Calculated properties

Calculations on a shorted capacitor of wurtzite AlN (0001) between C-ended TiC(111) electrodes (8 cation planes thick, rock-salt TiC strained to fit the film, abrupt single-domain model, planes counted from the interface that the polarization points away from) with r²SCAN+rVV10 (remark: not checked against measurements) yield an out-of-plane polar shift between the cation and anion sublattices at cation layer 1 of 0.60 angstrom, an out-of-plane polar shift between the cation and anion sublattices at cation layer 2 of 0.63 angstrom, an out-of-plane polar shift between the cation and anion sublattices at cation layer 3 of 0.62 angstrom, an out-of-plane polar shift between the cation and anion sublattices at cation layer 4 of 0.62 angstrom, an out-of-plane polar shift between the cation and anion sublattices at cation layer 5 of 0.62 angstrom and an out-of-plane polar shift between the cation and anion sublattices at cation layer 6 of 0.62 angstrom.

Calculations on a zero-bias junction of FE ZrO₂(111) (Pca2_1) with W-terminated WN(0001) on both sides (6-cation-plane slab, WN of NiAs type strained in plane to fit the ferroelectric, abrupt interfaces, no domain walls, P taken relative to the cubic CaF2-type phase, planes counted from the interface where P points into the film) with r²SCAN+rVV10 (remark: not checked against measurements) yield an out-of-plane polar shift between the cation and anion sublattices at cation layer 1 of 0.20 angstrom, an out-of-plane polar shift between the cation and anion sublattices at cation layer 2 of 0.21 angstrom, an out-of-plane polar shift between the cation and anion sublattices at cation layer 3 of 0.20 angstrom, an out-of-plane polar shift between the cation and anion sublattices at cation layer 4 of 0.20 angstrom, an out-of-plane polar shift between the cation and anion sublattices at cation layer 5 of 0.20 angstrom and an out-of-plane polar shift between the cation and anion sublattices at cation layer 6 of 0.23 angstrom.

Calculations on a shorted capacitor of polar (Pca21) Hf0.5Zr0.5O2 (111) between Ru(0001) electrodes (6 cation planes thick, ordered alloy, hcp Ru strained to fit the film, abrupt single-domain model, polarization counted from cubic fluorite, with Nb in place of all the outermost cations and 1/2 O added for each outermost cation at its top interface, polarized toward the top interface, planes counted from the interface that the polarization points away from) with r²SCAN+rVV10 (remark: not checked against measurements; the film became distorted at an interface) yield an out-of-plane polar shift between the cation and anion sublattices at cation layer 1 of 0.16 angstrom, an out-of-plane polar shift between the cation and anion sublattices at cation layer 2 of 0.19 angstrom, an out-of-plane polar shift between the cation and anion sublattices at cation layer 3 of 0.18 angstrom, an out-of-plane polar shift between the cation and anion sublattices at cation layer 4 of 0.19 angstrom, an out-of-plane polar shift between the cation and anion sublattices at cation layer 5 of 0.19 angstrom and an out-of-plane polar shift between the cation and anion sublattices at cation layer 6 of 0.37 angstrom.

Calculations on a short-circuited Cu(110)/wurtzite AlN(0001)/Cu(110) capacitor (8 cation layers thick, fcc Cu strained to match the film, abrupt interfaces, single domain, layers numbered along the polarization direction) with r²SCAN+rVV10 (remark: not checked against measurements) yield an out-of-plane polar shift between the cation and anion sublattices at cation layer 1 of 0.55 angstrom, an out-of-plane polar shift between the cation and anion sublattices at cation layer 2 of 0.57 angstrom, an out-of-plane polar shift between the cation and anion sublattices at cation layer 3 of 0.57 angstrom, an out-of-plane polar shift between the cation and anion sublattices at cation layer 4 of 0.57 angstrom, an out-of-plane polar shift between the cation and anion sublattices at cation layer 5 of 0.57 angstrom and an out-of-plane polar shift between the cation and anion sublattices at cation layer 6 of 0.57 angstrom.

Calculations on a shorted capacitor of wurtzite AlN (0001) between LaO-ended LaNiO3(001) electrodes (8 cation planes thick, cubic perovskite LaNiO3 strained to fit the film, abrupt single-domain model, planes counted from the interface that the polarization points away from) with r²SCAN+rVV10 (remark: not checked against measurements; an electrode reconstructed) yield an out-of-plane polar shift between the cation and anion sublattices at cation layer 1 of 0.55 angstrom, an out-of-plane polar shift between the cation and anion sublattices at cation layer 2 of 0.50 angstrom, an out-of-plane polar shift between the cation and anion sublattices at cation layer 3 of 0.51 angstrom, an out-of-plane polar shift between the cation and anion sublattices at cation layer 4 of 0.50 angstrom, an out-of-plane polar shift between the cation and anion sublattices at cation layer 5 of 0.50 angstrom and an out-of-plane polar shift between the cation and anion sublattices at cation layer 6 of 0.50 angstrom.

With r²SCAN+rVV10, we obtain for a shorted ZrO₂-based FeCAP (Pca21 phase, (111) orientation) with Mo(111) electrodes (6 cation planes thick, bcc Mo strained to fit the film, abrupt single-domain model, polarization counted from cubic fluorite, planes counted from the interface that the polarization points away from) (remark: not checked against measurements; the electrode is strained by up to 6.8%) an out-of-plane polar shift between the cation and anion sublattices at cation layer 1 of 0.19 angstrom, an out-of-plane polar shift between the cation and anion sublattices at cation layer 2 of 0.20 angstrom, an out-of-plane polar shift between the cation and anion sublattices at cation layer 3 of 0.19 angstrom, an out-of-plane polar shift between the cation and anion sublattices at cation layer 4 of 0.19 angstrom, an out-of-plane polar shift between the cation and anion sublattices at cation layer 5 of 0.20 angstrom and an out-of-plane polar shift between the cation and anion sublattices at cation layer 6 of 0.26 angstrom.

Calculations on a shorted capacitor of wurtzite AlN (0001) between Pt(111) electrodes (6 cation planes thick, fcc Pt strained to fit the film, abrupt single-domain model, planes counted from the interface that the polarization points away from) with r²SCAN+rVV10 (remark: not checked against measurements; an electrode reconstructed) yield an out-of-plane polar shift between the cation and anion sublattices at cation layer 1 of 0.51 angstrom, an out-of-plane polar shift between the cation and anion sublattices at cation layer 2 of 0.59 angstrom, an out-of-plane polar shift between the cation and anion sublattices at cation layer 3 of 0.59 angstrom, an out-of-plane polar shift between the cation and anion sublattices at cation layer 4 of 0.59 angstrom, an out-of-plane polar shift between the cation and anion sublattices at cation layer 5 of 0.59 angstrom and an out-of-plane polar shift between the cation and anion sublattices at cation layer 6 of 0.63 angstrom.

Calculations on the short-circuited Pt/BaTiO₃/Pt heterostructure (tetragonal P4mm film, all layers (001)-oriented) (21 cation planes thick, ending in TiO2, fcc Pt strained to fit the film, abrupt single-domain model, planes counted from the interface that the polarization points away from) with r²SCAN+rVV10 (remark: not checked against measurements) yield an out-of-plane polar shift between the cation and anion sublattices at cation layer 1 of 0.03 angstrom, an out-of-plane polar shift between the cation and anion sublattices at cation layer 2 of 0.10 angstrom, an out-of-plane polar shift between the cation and anion sublattices at cation layer 3 of 0.11 angstrom, an out-of-plane polar shift between the cation and anion sublattices at cation layer 4 of 0.10 angstrom, an out-of-plane polar shift between the cation and anion sublattices at cation layer 5 of 0.12 angstrom and an out-of-plane polar shift between the cation and anion sublattices at cation layer 6 of 0.10 angstrom.

Calculations on a shorted PbZr₀.₅Ti₀.₅O₃ FeCAP (P4mm phase, (001) orientation) with VO₂-terminated SrVO₃(001) on both sides (17 cation planes thick, ending in PbO, ordered alloy, cubic perovskite SrVO3 strained to fit the film, abrupt single-domain model, planes counted from the interface that the polarization points away from) with r²SCAN+rVV10 (remark: not checked against measurements) yield an out-of-plane polar shift between the cation and anion sublattices at cation layer 1 of 0.34 angstrom, an out-of-plane polar shift between the cation and anion sublattices at cation layer 2 of 0.33 angstrom, an out-of-plane polar shift between the cation and anion sublattices at cation layer 3 of 0.41 angstrom, an out-of-plane polar shift between the cation and anion sublattices at cation layer 4 of 0.32 angstrom, an out-of-plane polar shift between the cation and anion sublattices at cation layer 5 of 0.42 angstrom and an out-of-plane polar shift between the cation and anion sublattices at cation layer 6 of 0.32 angstrom.

With r²SCAN+rVV10, we obtain for an MFM capacitor of P4mm-phase PbZr₀.₅Ti₀.₅O₃ (001) with its O-terminated RuO₂(101) top and bottom electrodes shorted (11 cation planes thick, ending in PbO, ordered alloy, rutile RuO2 strained to fit the film, single domain, planes counted from the interface that the polarization points away from) (remark: not checked against measurements; the electrode is strained by up to 5.5%; an interface reacted) an out-of-plane polar shift between the cation and anion sublattices at cation layer 1 of 0.59 angstrom, an out-of-plane polar shift between the cation and anion sublattices at cation layer 2 of 0.30 angstrom, an out-of-plane polar shift between the cation and anion sublattices at cation layer 3 of 0.41 angstrom, an out-of-plane polar shift between the cation and anion sublattices at cation layer 4 of 0.31 angstrom, an out-of-plane polar shift between the cation and anion sublattices at cation layer 5 of 0.41 angstrom and an out-of-plane polar shift between the cation and anion sublattices at cation layer 6 of 0.31 angstrom.

Calculations on the short-circuited Cu/PbTiO₃/Cu heterostructure (tetragonal P4mm film, all layers (001)-oriented) (17 cation planes thick, ending in PbO, fcc Cu strained to fit the film, abrupt single-domain model, planes counted from the interface that the polarization points away from) with r²SCAN+rVV10 (remark: not checked against measurements; the electrode is strained by up to 8.7%) yield an out-of-plane polar shift between the cation and anion sublattices at cation layer 1 of 0.41 angstrom, an out-of-plane polar shift between the cation and anion sublattices at cation layer 2 of 0.23 angstrom, an out-of-plane polar shift between the cation and anion sublattices at cation layer 3 of 0.39 angstrom, an out-of-plane polar shift between the cation and anion sublattices at cation layer 4 of 0.28 angstrom, an out-of-plane polar shift between the cation and anion sublattices at cation layer 5 of 0.37 angstrom and an out-of-plane polar shift between the cation and anion sublattices at cation layer 6 of 0.28 angstrom.

Calculations on a short-circuited Al(111)/wurtzite Al₀.₆₇Sc₀.₃₃N(0001)/Al(111) capacitor (thickness 10 cation layers, zigzag-chain ordering of the minority cation, fcc-Al strained to the film's in-plane lattice, single domain, abrupt interfaces, P pointing from the first layer to the last) with r²SCAN+rVV10 (remark: not checked against measurements; an electrode reconstructed) yield an out-of-plane polar shift between the cation and anion sublattices at cation layer 1 of 0.49 angstrom, an out-of-plane polar shift between the cation and anion sublattices at cation layer 2 of 0.51 angstrom, an out-of-plane polar shift between the cation and anion sublattices at cation layer 3 of 0.52 angstrom, an out-of-plane polar shift between the cation and anion sublattices at cation layer 4 of 0.51 angstrom, an out-of-plane polar shift between the cation and anion sublattices at cation layer 5 of 0.51 angstrom and an out-of-plane polar shift between the cation and anion sublattices at cation layer 6 of 0.51 angstrom.

With r²SCAN+rVV10, we obtain for a short-circuited Al(111)/wurtzite GaN(0001)/Al(111) capacitor (8 cation planes thick, fcc Al strained to fit the film, single domain, planes counted from the interface that the polarization points away from) (remark: not checked against measurements; an electrode reconstructed; an interface reacted) an out-of-plane polar shift between the cation and anion sublattices at cation layer 1 of 3.47 angstrom, an out-of-plane polar shift between the cation and anion sublattices at cation layer 2 of 0.64 angstrom, an out-of-plane polar shift between the cation and anion sublattices at cation layer 3 of 0.64 angstrom, an out-of-plane polar shift between the cation and anion sublattices at cation layer 4 of 0.64 angstrom, an out-of-plane polar shift between the cation and anion sublattices at cation layer 5 of 0.64 angstrom and an out-of-plane polar shift between the cation and anion sublattices at cation layer 6 of 0.64 angstrom.

Calculations on a shorted thin-film capacitor of wurtzite-structured Al₀.₆₇Sc₀.₃₃N(0001) with Ti-terminated TiN(111) as top and bottom electrodes (8 cation planes thick, ordered alloy with zigzag chains of the rarer cation, rock-salt TiN strained to fit the film, abrupt single-domain model, with 1 N added for each outermost cation at its top interface, polarized toward the top interface, planes counted from the interface that the polarization points away from) with r²SCAN+rVV10 (remark: not checked against measurements; the electrode is strained by up to 5.6%) yield an out-of-plane polar shift between the cation and anion sublattices at cation layer 1 of 0.64 angstrom, an out-of-plane polar shift between the cation and anion sublattices at cation layer 2 of 0.53 angstrom, an out-of-plane polar shift between the cation and anion sublattices at cation layer 3 of 0.54 angstrom, an out-of-plane polar shift between the cation and anion sublattices at cation layer 4 of 0.55 angstrom, an out-of-plane polar shift between the cation and anion sublattices at cation layer 5 of 0.54 angstrom and an out-of-plane polar shift between the cation and anion sublattices at cation layer 6 of 0.54 angstrom.

Calculations on a zero-bias junction of FE Hf₀.₅Zr₀.₅O₂(001) (Pca2_1) with Ti-terminated TiN(111) on both sides (8 cation planes thick, ordered alloy, rock-salt TiN strained to fit the film, abrupt single-domain model, polarization counted from cubic fluorite, with 1 O added for each outermost cation at its top interface, polarized away from the top interface, planes counted from the interface that the polarization points away from) with r²SCAN+rVV10 (remark: not checked against measurements; the film became distorted at an interface) yield an out-of-plane polar shift between the cation and anion sublattices at cation layer 1 of 0.26 angstrom, an out-of-plane polar shift between the cation and anion sublattices at cation layer 2 of 0.22 angstrom, an out-of-plane polar shift between the cation and anion sublattices at cation layer 3 of 0.24 angstrom, an out-of-plane polar shift between the cation and anion sublattices at cation layer 4 of 0.24 angstrom, an out-of-plane polar shift between the cation and anion sublattices at cation layer 5 of 0.24 angstrom and an out-of-plane polar shift between the cation and anion sublattices at cation layer 6 of 0.24 angstrom.

Calculations on a shorted thin-film capacitor of wurtzite-structured Al₀.₆₇Sc₀.₃₃N(0001) with Ta-terminated TaN(111) as top and bottom electrodes (t = 8 cation layers, ordered zigzag chains of minority cations, TaN (B1) strained to film, monodomain, abrupt interfaces, layers numbered along +P) with r²SCAN+rVV10 (remark: not checked against measurements; the electrode is strained by up to 5.4%) yield an out-of-plane polar shift between the cation and anion sublattices at cation layer 1 of 0.46 angstrom, an out-of-plane polar shift between the cation and anion sublattices at cation layer 2 of 0.48 angstrom, an out-of-plane polar shift between the cation and anion sublattices at cation layer 3 of 0.47 angstrom, an out-of-plane polar shift between the cation and anion sublattices at cation layer 4 of 0.47 angstrom, an out-of-plane polar shift between the cation and anion sublattices at cation layer 5 of 0.48 angstrom and an out-of-plane polar shift between the cation and anion sublattices at cation layer 6 of 0.48 angstrom.

With r²SCAN+rVV10, we obtain for a shorted capacitor of wurtzite AlN (0001) between NiSi2(110) electrodes (8 cation planes thick, fluorite-type NiSi2 strained to fit the film, abrupt single-domain model, planes counted from the interface that the polarization points away from) (remark: not checked against measurements; an electrode reconstructed) an out-of-plane polar shift between the cation and anion sublattices at cation layer 1 of 0.58 angstrom, an out-of-plane polar shift between the cation and anion sublattices at cation layer 2 of 0.60 angstrom, an out-of-plane polar shift between the cation and anion sublattices at cation layer 3 of 0.60 angstrom, an out-of-plane polar shift between the cation and anion sublattices at cation layer 4 of 0.60 angstrom, an out-of-plane polar shift between the cation and anion sublattices at cation layer 5 of 0.60 angstrom and an out-of-plane polar shift between the cation and anion sublattices at cation layer 6 of 0.60 angstrom.

With r²SCAN+rVV10, we obtain for a shorted capacitor of polar (Pca21) Hf0.5Zr0.5O2 (001) between W(110) electrodes (8 cation planes thick, ordered alloy, bcc W strained to fit the film, abrupt single-domain model, polarization counted from cubic fluorite, with 1/2 O added for each outermost cation at its top interface, polarized away from the top interface, planes counted from the interface that the polarization points away from) (remark: not checked against measurements) an out-of-plane polar shift between the cation and anion sublattices at cation layer 1 of 0.30 angstrom, an out-of-plane polar shift between the cation and anion sublattices at cation layer 2 of 0.30 angstrom, an out-of-plane polar shift between the cation and anion sublattices at cation layer 3 of 0.31 angstrom, an out-of-plane polar shift between the cation and anion sublattices at cation layer 4 of 0.31 angstrom, an out-of-plane polar shift between the cation and anion sublattices at cation layer 5 of 0.31 angstrom and an out-of-plane polar shift between the cation and anion sublattices at cation layer 6 of 0.31 angstrom.

With r²SCAN+rVV10, we obtain for a short-circuited Ta(111)/wurtzite AlN(0001)/Ta(111) capacitor (8 cation planes thick, bcc Ta strained to fit the film, abrupt single-domain model, planes counted from the interface that the polarization points away from) (remark: not checked against measurements; an electrode reconstructed) an out-of-plane polar shift between the cation and anion sublattices at cation layer 1 of 0.58 angstrom, an out-of-plane polar shift between the cation and anion sublattices at cation layer 2 of 0.59 angstrom, an out-of-plane polar shift between the cation and anion sublattices at cation layer 3 of 0.59 angstrom, an out-of-plane polar shift between the cation and anion sublattices at cation layer 4 of 0.59 angstrom, an out-of-plane polar shift between the cation and anion sublattices at cation layer 5 of 0.59 angstrom and an out-of-plane polar shift between the cation and anion sublattices at cation layer 6 of 0.59 angstrom.

With r²SCAN+rVV10, we obtain for a shorted capacitor of wurtzite Al0.67Sc0.33N (0001) between Pt(111) electrodes (8 cation planes thick, ordered alloy with zigzag chains of the rarer cation, fcc Pt strained to fit the film, abrupt single-domain model, with Mg in place of all the outermost cations at its top interface, polarized away from the top interface, planes counted from the interface that the polarization points away from) (remark: not checked against measurements) an out-of-plane polar shift between the cation and anion sublattices at cation layer 1 of 0.94 angstrom, an out-of-plane polar shift between the cation and anion sublattices at cation layer 2 of 0.51 angstrom, an out-of-plane polar shift between the cation and anion sublattices at cation layer 3 of 0.50 angstrom, an out-of-plane polar shift between the cation and anion sublattices at cation layer 4 of 0.50 angstrom, an out-of-plane polar shift between the cation and anion sublattices at cation layer 5 of 0.50 angstrom and an out-of-plane polar shift between the cation and anion sublattices at cation layer 6 of 0.50 angstrom.

With r²SCAN+rVV10, we obtain for a short-circuited Mo(110)/wurtzite AlN(0001)/Mo(110) capacitor (8 cation planes thick, bcc Mo strained to fit the film, abrupt single-domain model, planes counted from the interface that the polarization points away from) (remark: not checked against measurements) an out-of-plane polar shift between the cation and anion sublattices at cation layer 1 of 0.60 angstrom, an out-of-plane polar shift between the cation and anion sublattices at cation layer 2 of 0.59 angstrom, an out-of-plane polar shift between the cation and anion sublattices at cation layer 3 of 0.60 angstrom, an out-of-plane polar shift between the cation and anion sublattices at cation layer 4 of 0.60 angstrom, an out-of-plane polar shift between the cation and anion sublattices at cation layer 5 of 0.60 angstrom and an out-of-plane polar shift between the cation and anion sublattices at cation layer 6 of 0.60 angstrom.

Calculations on a shorted thin-film capacitor of wurtzite-structured Zn₀.₆₇Mg₀.₃₃O(0001) with N-terminated NbN(111) as top and bottom electrodes (t = 8 cation layers, ordered zigzag chains of minority cations, NbN (B1) strained to film, monodomain, abrupt interfaces, layers numbered along +P) with r²SCAN+rVV10 (remark: not checked against measurements; an electrode reconstructed) yield an out-of-plane polar shift between the cation and anion sublattices at cation layer 1 of 0.56 angstrom, an out-of-plane polar shift between the cation and anion sublattices at cation layer 2 of 0.61 angstrom, an out-of-plane polar shift between the cation and anion sublattices at cation layer 3 of 0.61 angstrom, an out-of-plane polar shift between the cation and anion sublattices at cation layer 4 of 0.61 angstrom, an out-of-plane polar shift between the cation and anion sublattices at cation layer 5 of 0.61 angstrom and an out-of-plane polar shift between the cation and anion sublattices at cation layer 6 of 0.61 angstrom.

With r²SCAN+rVV10, we obtain for a shorted thin-film capacitor of wurtzite-structured ZnO(0001) with N-terminated NbN(111) as top and bottom electrodes (8 cation layers, rock-salt NbN strained to match the film, abrupt interfaces, single domain, layers numbered along the polarization direction) (remark: not checked against measurements; an electrode reconstructed) an out-of-plane polar shift between the cation and anion sublattices at cation layer 1 of 0.65 angstrom, an out-of-plane polar shift between the cation and anion sublattices at cation layer 2 of 0.64 angstrom, an out-of-plane polar shift between the cation and anion sublattices at cation layer 3 of 0.64 angstrom, an out-of-plane polar shift between the cation and anion sublattices at cation layer 4 of 0.63 angstrom, an out-of-plane polar shift between the cation and anion sublattices at cation layer 5 of 0.63 angstrom and an out-of-plane polar shift between the cation and anion sublattices at cation layer 6 of 0.63 angstrom.

Calculations on a polar orthorhombic HfO₂(111) thin film (space group Pca2_1) with silicon-terminated NiSi₂(111) top and bottom electrodes shorted together (6 cation planes thick, fluorite-type NiSi2 strained to fit the film, abrupt single-domain model, polarization counted from cubic fluorite, planes counted from the interface that the polarization points away from) with r²SCAN+rVV10 (remark: not checked against measurements; the electrode is strained by up to 6.5%) yield an out-of-plane polar shift between the cation and anion sublattices at cation layer 1 of 0.15 angstrom, an out-of-plane polar shift between the cation and anion sublattices at cation layer 2 of 0.19 angstrom, an out-of-plane polar shift between the cation and anion sublattices at cation layer 3 of 0.19 angstrom, an out-of-plane polar shift between the cation and anion sublattices at cation layer 4 of 0.19 angstrom, an out-of-plane polar shift between the cation and anion sublattices at cation layer 5 of 0.19 angstrom and an out-of-plane polar shift between the cation and anion sublattices at cation layer 6 of 0.23 angstrom.

Calculations on a zero-bias junction of FE ZrO₂(111) (Pca2_1) with Mo-terminated MoN(0001) on both sides (6-cation-plane slab, MoN of NiAs type strained in plane to fit the ferroelectric, abrupt interfaces, no domain walls, P taken relative to the cubic CaF2-type phase, planes counted from the interface where P points into the film) with r²SCAN+rVV10 (remark: not checked against measurements; the film became distorted at an interface) yield an out-of-plane polar shift between the cation and anion sublattices at cation layer 1 of 0.16 angstrom, an out-of-plane polar shift between the cation and anion sublattices at cation layer 2 of 0.16 angstrom, an out-of-plane polar shift between the cation and anion sublattices at cation layer 3 of 0.15 angstrom, an out-of-plane polar shift between the cation and anion sublattices at cation layer 4 of 0.15 angstrom, an out-of-plane polar shift between the cation and anion sublattices at cation layer 5 of 0.15 angstrom and an out-of-plane polar shift between the cation and anion sublattices at cation layer 6 of 0.10 angstrom.

Calculations on a polar orthorhombic HfO₂(111) thin film (space group Pca2_1) with silicon-terminated CoSi₂(111) top and bottom electrodes shorted together (6 cation planes thick, fluorite-type CoSi2 strained to fit the film, abrupt single-domain model, polarization counted from cubic fluorite, planes counted from the interface that the polarization points away from) with r²SCAN+rVV10 (remark: not checked against measurements; the electrode is strained by up to 5.3%) yield an out-of-plane polar shift between the cation and anion sublattices at cation layer 1 of 0.14 angstrom, an out-of-plane polar shift between the cation and anion sublattices at cation layer 2 of 0.19 angstrom, an out-of-plane polar shift between the cation and anion sublattices at cation layer 3 of 0.18 angstrom, an out-of-plane polar shift between the cation and anion sublattices at cation layer 4 of 0.18 angstrom, an out-of-plane polar shift between the cation and anion sublattices at cation layer 5 of 0.18 angstrom and an out-of-plane polar shift between the cation and anion sublattices at cation layer 6 of 0.23 angstrom.

Calculations on a shorted capacitor of wurtzite Al0.67Sc0.33N (0001) on Pt(111) and under Al(111) (8 cation planes thick, ordered alloy with zigzag chains of the rarer cation, fcc Pt and fcc Al strained to fit the film, abrupt single-domain model, polarized away from the top interface, planes counted from the interface that the polarization points away from) with r²SCAN+rVV10 (remark: not checked against measurements; an electrode reconstructed) yield an out-of-plane polar shift between the cation and anion sublattices at cation layer 1 of 0.52 angstrom, an out-of-plane polar shift between the cation and anion sublattices at cation layer 2 of 0.54 angstrom, an out-of-plane polar shift between the cation and anion sublattices at cation layer 3 of 0.55 angstrom, an out-of-plane polar shift between the cation and anion sublattices at cation layer 4 of 0.54 angstrom, an out-of-plane polar shift between the cation and anion sublattices at cation layer 5 of 0.54 angstrom and an out-of-plane polar shift between the cation and anion sublattices at cation layer 6 of 0.54 angstrom.

Calculations on a shorted capacitor of tetragonal (P4mm) PbTiO3 (001) between RuO2-ended SrRuO3(001) electrodes (21 cation planes thick, ending in PbO, cubic perovskite SrRuO3 strained to fit the film, abrupt single-domain model, planes counted from the interface that the polarization points away from) with r²SCAN+rVV10 (remark: not checked against measurements) yield an out-of-plane polar shift between the cation and anion sublattices at cation layer 1 of 0.35 angstrom, an out-of-plane polar shift between the cation and anion sublattices at cation layer 2 of 0.26 angstrom, an out-of-plane polar shift between the cation and anion sublattices at cation layer 3 of 0.36 angstrom, an out-of-plane polar shift between the cation and anion sublattices at cation layer 4 of 0.28 angstrom, an out-of-plane polar shift between the cation and anion sublattices at cation layer 5 of 0.36 angstrom and an out-of-plane polar shift between the cation and anion sublattices at cation layer 6 of 0.28 angstrom.

With r²SCAN+rVV10, we obtain for the short-circuited Al/PbZr₀.₅Ti₀.₅O₃/Al heterostructure (tetragonal P4mm film, all layers (001)-oriented) (17 cation planes thick, ending in PbO, ordered alloy, fcc Al strained to fit the film, abrupt single-domain model, planes counted from the interface that the polarization points away from) (remark: not checked against measurements; an electrode reconstructed) an out-of-plane polar shift between the cation and anion sublattices at cation layer 1 of 0.57 angstrom, an out-of-plane polar shift between the cation and anion sublattices at cation layer 2 of 0.32 angstrom, an out-of-plane polar shift between the cation and anion sublattices at cation layer 3 of 0.45 angstrom, an out-of-plane polar shift between the cation and anion sublattices at cation layer 4 of 0.34 angstrom, an out-of-plane polar shift between the cation and anion sublattices at cation layer 5 of 0.45 angstrom and an out-of-plane polar shift between the cation and anion sublattices at cation layer 6 of 0.34 angstrom.

With r²SCAN+rVV10, we obtain for a shorted capacitor of wurtzite AlN (0001) between Ta-ended TaC(111) electrodes (8 cation planes thick, rock-salt TaC strained to fit the film, abrupt single-domain model, planes counted from the interface that the polarization points away from) (remark: not checked against measurements) an out-of-plane polar shift between the cation and anion sublattices at cation layer 1 of 0.55 angstrom, an out-of-plane polar shift between the cation and anion sublattices at cation layer 2 of 0.57 angstrom, an out-of-plane polar shift between the cation and anion sublattices at cation layer 3 of 0.57 angstrom, an out-of-plane polar shift between the cation and anion sublattices at cation layer 4 of 0.57 angstrom, an out-of-plane polar shift between the cation and anion sublattices at cation layer 5 of 0.57 angstrom and an out-of-plane polar shift between the cation and anion sublattices at cation layer 6 of 0.57 angstrom.

Calculations on the short-circuited Al/KNbO₃/Al heterostructure (tetragonal P4mm film, all layers (001)-oriented) (17 cation planes thick, ending in NbO2, fcc Al strained to fit the film, abrupt single-domain model, planes counted from the interface that the polarization points away from) with r²SCAN+rVV10 (remark: not checked against measurements) yield an out-of-plane polar shift between the cation and anion sublattices at cation layer 1 of 0.28 angstrom, an out-of-plane polar shift between the cation and anion sublattices at cation layer 2 of 0.20 angstrom, an out-of-plane polar shift between the cation and anion sublattices at cation layer 3 of 0.21 angstrom, an out-of-plane polar shift between the cation and anion sublattices at cation layer 4 of 0.13 angstrom, an out-of-plane polar shift between the cation and anion sublattices at cation layer 5 of 0.18 angstrom and an out-of-plane polar shift between the cation and anion sublattices at cation layer 6 of 0.11 angstrom.

Calculations on a short-circuited Cu(111)/wurtzite Al₀.₇₅Y₀.₂₅N(0001)/Cu(111) capacitor (thickness 8 cation layers, zigzag-chain ordering of the minority cation, fcc-Cu strained to the film's in-plane lattice, single domain, abrupt interfaces, P pointing from the first layer to the last) with r²SCAN+rVV10 (remark: not checked against measurements) yield an out-of-plane polar shift between the cation and anion sublattices at cation layer 1 of 0.57 angstrom, an out-of-plane polar shift between the cation and anion sublattices at cation layer 2 of 0.57 angstrom, an out-of-plane polar shift between the cation and anion sublattices at cation layer 3 of 0.57 angstrom, an out-of-plane polar shift between the cation and anion sublattices at cation layer 4 of 0.57 angstrom, an out-of-plane polar shift between the cation and anion sublattices at cation layer 5 of 0.57 angstrom and an out-of-plane polar shift between the cation and anion sublattices at cation layer 6 of 0.57 angstrom.